Compound, Space group, Case, Method, Remark, Result
AlN(101̄0) surface with each top-layer Al capped by one NH₂ and each top-layer N by one H, -, "band of the bend of NH bonded to three Al (the 3rd highest in wavenumber of 4 such; 2 modes per cell) at the reacting site before the step N-H* + N-Hf(NH2)3* → (N)2Hf(NH2)2* + NH3 (earlier: HfCl4 binds at N-H and loses Cl as HCl, then NH3 replaces the grafted group's Cl with NH2, releasing HCl (three times)), in-plane cell area of 0.9 nm²", r2SCAN+rVV10, -, intensity-weighted band centre (harmonic) 930 cm-1; harmonic wavenumber with deuterium substituted for hydrogen 745 cm-1
HfSiO₄, I4₁/amd, "Si(Hf)–Vac(Hf) pair, charge 0, spin 1, about C1 symmetry, nucleus: Hf with 8 O at 1.99 to 2.37 Å, 2.37 Å from the atom with the most spin", hybrid DFT (HSE06), the isotropic part lacks core polarization, ¹⁷⁷Hf Fermi contact hyperfine interaction -5.83 MHz; ¹⁷⁷Hf anisotropic hyperfine parameter b (A∥ = a + 2b) -0.25 MHz
unsupported (1̄11) nanosheet comprising 6 cationic layers of m-HfO₂ (P21/c), -, "adsorbate-free, 2 Gd substituted for Hf and 1 O removed per 44 Å² cell, Gd one cation layer below the outermost", LDA on r2SCAN+rVV10 geometries, not checked against measurements; includes a move of the O vacancy to the surface, solution energy E_sol referenced to C-type Gd₂O₃ and monoclinic HfO₂ 0.125 eV per Gd; change in vacuum-level offset upon doping (face nearer the dopants minus far face) -0.32 eV
CHCHCCCHCHCC_ads on rhodium (100), -, -, optB88-vdW//rev-vdW-DF2, the same calculation in rev-vdW-DF2 missed its lab check, formation energy referenced to gas-phase CH₄ and H₂ 7.75 eV
HfZrO₄, Pc, "Ta(Hf) center, total magnetic moment 2 μB for q = -1 and 1 μB for q = -2", DFT (r2SCAN), one charge is never the lowest (negative U); from an extrapolated curve; such values missed their lab check, "Franck–Condon relaxation energy in charge state -2 after a vertical transition from charge state -1 1.37 eV; Huang-Rhys parameter for charge state -2, from the relaxed geometry of charge state -1 54"
CH₃Br surface species on C54-TiSi₂(131) with Si and Ti in the outermost layer (axis lengths a < b < c), -, -, detailed balance with unit sticking on r2SCAN+rVV10//rev-vdW-DF2, the same calculation in rev-vdW-DF2 missed its lab check on binding energies, lg(k_des/s⁻¹) at T = 200 °C 4.6; lg(k_des/s⁻¹) at T = 300 °C 6.4; lg(k_des/s⁻¹) at T = 400 °C 7.6
IrO₂, P4₂/mnm, "vacancy-assisted scandium migration, Ir-site substitutional–vacancy pair, vacancy also on the Ir site", DFT (r2SCAN), -, "net atomic charge of Sc from Bader analysis, lowest-energy state 2.13 e; μ(Sc) in the lowest-energy state 0 μ_B; ΔV_rel (ground state) -0.1 Å3; closest Sc-O contact in the lowest-energy structure 2.03 Å"
zinc-blende GaAs, -, "As(Ga)–Ga(As) pair, charge -1, spin 1/2, about C3v symmetry, nucleus: As with 1 Ga at 2.49 Å and 3 As at 2.52 to 2.53 Å, part of the defect, 2.52 Å from the atom with the most spin", r2SCAN on HSE06 geometries, this charge is never the stable one; the isotropic part lacks core polarization; in a test radical the isotropic part was over 25% off the all-electron value, A_iso(⁷⁵As) 1931 MHz; ⁷⁵As anisotropic HFCC (A∥ − A_iso)/2 51.2 MHz
the reaction MoCp(CO)2(NO)* → Mo(CO)2(NO)* + (Cp)* on Mo(110) precovered with 9.1 NH per nm², -, 1.75 nm² cell, harmonic transition-state theory on r2SCAN+rVV10//rev-vdW-DF2, "the same calculation in rev-vdW-DF2 missed its lab check on clean surfaces' barriers; the layer has a lower arrangement that the search missed; the layer rearranges into a higher form than its reference, and a lower one may exist; a lower path may have been missed; DFT didn't follow the whole path; may be too fast, as any rise to the separated fragments isn't counted", "log10 of the rate constant of the forward reaction in s⁻¹ at 200 °C -32.5; log10 of the rate constant of the forward reaction in s⁻¹ at 300 °C -24.1; log10 of the rate constant of the forward reaction in s⁻¹ at 400 °C -18.2; log10(reaction probability per collision from the gas) at 300 °C, site blocking by the layer ignored 0.0"
interstitial Sn in amorphous TaB₂, -, "largest-void insertion with ionic relaxation, mean of the per-site values", PBEsol on r2SCAN geometries, not checked against measurements; a learned potential made the glass, E_sol (ref. bulk Sn) 3.52 eV
"indium zinc oxide (amorphous, 1 In per 3 Zn)", -, "O atom (bonded to 4 Zn; 3.93 Å from the defect) at interstitial H (charge +1; as a hydroxyl; nearest metals Zn at 2.4 Å, Zn at 2.5 Å, Zn at 2.7 Å, In at 2.8 Å and Zn at 3.0 Å)", DFT (r2SCAN), "such values missed their lab check; a learned potential made the glass; the sign means little, as η is near 1", ¹⁷O quadrupole coupling C_Q (eQV_zz/h) -2.07 MHz; quadrupole asymmetry parameter η 0.95
W, Im3̄m, "periodically ordered alloy containing 1 P_W per 16 W lattice sites, neutral W₁₅P supercell, space group Pm-3m", DFT (r2SCAN), good to about 1 Å³, volume change per P atom relative to the pure host -4.3 Å3
tetragonal SrTiO3, I4/mcm, "Al on Ti's site, net spin 2 μB at charge +1 and 1 μB at charge 0", hybrid DFT (HSE06), "one charge is never the lowest (negative U); depends on the cell's size; may include a distortion of the host itself; from an extrapolated curve; such barriers missed their lab check, and real ones can be far lower", "height of the crossing point above the initial-state minimum in the configuration coordinate diagram, electron capture at q = +1 0.78 eV; Marcus-theory energy barrier to electron capture, initial charge +1 0.71 eV; classical hole trapping barrier from configuration-coordinate potential energy curves, defect charge 0 before capture 0.13 eV; Marcus hole-capture barrier, q = 0 0.15 eV"
H₃PO₄-induced rupture of the Si-O linkage in the Si(C₆H₅)(OH)₂-OSiH₃ cluster (a model of a low-k film or a silane monolayer) in aqueous solution, -, "3 extra explicit H2O, [etchant] = 1 M, associative pathway", B3LYP-D4/C-PCM, this method missed its lab check, ΔG at 25 °C from the lower to the upper of the two points defining the ωB97M-V barrier 70.1 kJ mol⁻¹
SiO₂ on fully strained Si₀.₅Ge₀.₅(001) (a∥ = a_Si), -, "Si dangling bond (backed by two Si and one Ge, a centre of the Pb family) with N in place of the Si near the interface, located in Si₀.₅Ge₀.₅, interface 1 at a distance of 0.9 Å", hybrid DFT (HSE06), one site in one model, "net spin moment of the cell at charge 0 0.00 μ_B; d_min of the N atom (bond to Si, q = 0) 1.739 Å; intrinsic atomic orbital charge, N atom, q = 0 -0.98 e"
amorphous In-Ga oxide (In:Ga = 1:1), -, "In atom (with a share of the trapped electrons; neighbours O at 2.11, 2.14, 2.28, 2.29 and 2.47 Å; nearest metal Ga at 2.69 Å; 2.0 Å from the defect) at an O vacancy holding one H (charge -1; as H on metal; the missing O was bonded to 3 In and 1 Ga; nearest metals Ga at 1.7 Å, In at 2.0 Å, In at 2.4 Å, In at 2.7 Å and In at 2.9 Å)", DFT (r2SCAN), "not checked against measurements; a learned potential made the glass; the structure isn't a minimum in HSE06; it may ionize in a larger cell; metals trap two of the electrons, and in HSE06 such forms are almost never as stable as charge +1; without the cell's charged background, about 0.2 eV higher per unit of positive charge; with the core hole its sign may differ", In 1s BE shift (initial state only) vs. mean In BE of the defect-free film -0.26 eV; initial-state In 1s core-level binding energy shift relative to the same atom in the defect-free structure 0.18 eV
non-crystalline HfO₂ on top of a single WSe₂ monolayer, -, O atom (bonded to 3 Hf at 1.98 to 2.18 Å; 5.1 Å from the defect's centre; 3.3 Å into the amorphous HfO2 from the interface) at a Se vacancy with added 2 F (charge -1; spin moment 1 μB; 1.3 Å into the monolayer WSe2 from the interface) in a stack, PBEsol ΔSCF on HSE06+D3(BJ) geometries, atoms' shifts narrowly missed their lab check; one small model of the interface; the mean of any spin-split line, ΔEB(O 1s) referenced to the average line position inside the a-HfO₂ layer without the defect -0.13 eV
amorphous In-Ga-Zn-O (In:Ga:Zn = 3:2:1), -, "In atom (neighbours O at 2.01, 2.10, 2.11 and 2.21 Å; H at 1.75 Å; nearest metal In at 3.16 Å; 1.75 Å from the defect) at an O vacancy holding two H (charge 0; as two H on metals; the missing O was bonded to 3 In and 1 Ga; nearest metals In at 2.1 Å, Ga at 2.2 Å, In at 2.4 Å, In at 2.4 Å and Ga at 3.7 Å)", HSE06 ΔSCF on r2SCAN geometries, not checked against measurements; a learned potential made the glass, ΔEB(In 3d) with respect to the pristine-film In average -0.74 eV
glassy GeSe, -, "reaction Ge-Ge + NH3 → Ge-NH2 + H-Ge of one molecule with one Ge-Ge bond, at one 2.5 Å bond picked for a low transition state, with the attacked Ge bonded to 4 Ge, and the leaving Ge to 3 Se and 1 Ge at angles of 92°, 93° and 148° to the bond, with the molecule beside it, before it reacts", r2SCAN+rVV10, a learned potential made the glass, Bader charge on the attacked Ge atom 0.44 e; AIM charge on the departing germanium atom 0.63 e; Bader effective charge of the N atom originating from the molecule -1.29 e; Bader charge of the transferred hydrogen 0.45 e
γ-InSe:Cl (R3m) with 3.12% of Se replaced by Cl (5.3 × 10^20 cm^-3), -, "layered bulk, ordered neutral dopant array, site with 3 nearest In in its layer's upper half along z, undoped-host r2SCAN+rVV10 cell, no SOC", LAK on r2SCAN+rVV10 geometries, not checked against measurements, "shift of the valence band maximum on doping, referenced to the host atomic cores -0.055 eV; spectral weight retained by the valence band edge 97 %; Cl share of the VB edge 0.5 %; doping-induced conduction band edge shift (aligned at the host cores) -0.098 eV; retained spectral weight at the conduction band minimum (CBM) 96 %; atom-projected weight of Cl at the conduction band edge EC 1.7 %"
clean (0001) surface of cobalt, -, "N atom (bonded to 3 Si, and to Co of the surface) of intact adsorbed trisilylamine, coverage 1.19 × 10¹⁴ cm⁻²", r2SCAN ΔSCF on r2SCAN+rVV10 geometries, "its lab check passed, but had no case like this; at best metastable, as a reacted form is lower", "EB(N 1s) (EF = 0, calibrated to one experimental line) 397.30 eV"
amorphous In-Ga-Zn-O (In:Ga:Zn = 10:1:1), -, "O atom (bonded to 3 In; 2.44 Å from the defect) at an O vacancy (charge 0; the missing O was bonded to 2 In, 1 Ga and 1 Zn; nearest metals In at 1.4 Å, Ga at 1.7 Å, In at 2.5 Å, Zn at 2.6 Å and In at 3.5 Å)", DFT (r2SCAN), such values missed their lab check; a learned potential made the glass, ¹⁷O quadrupole coupling C_Q (eQV_zz/h) 4.73 MHz; quadrupole asymmetry parameter η 0.78
Mo incorporated on the Si sublattice where Si-terminated CoSi₂(111) meets Ru(0001) in a coincidence lattice, -, "solute coverage 1 atom per 0.86 nm², 7:13 coincidence cell, 5.2° rotation, Ru strained 2% and 2%", DFT (PBEsol), "the same calculation in r2SCAN missed its lab check; an idealized interface, with no sites tried inside the Ru; the conductor would break within itself first", "Rice-Wang change in work of separation per solute atom, solute on the Ru fracture surface (negative if embrittling) 2.48 eV"
α-Al₂O₃(11̄02) (initially bare) after replacement of 0.8 O/nm² with 2 F per O, -, surface area of 1.22 nm² per cell, rev-vdW-DF2//r2SCAN+rVV10, -, "vacuum level shift relative to the unmodified surface, referenced to the electrostatic potential deep in the slab 0.53 eV"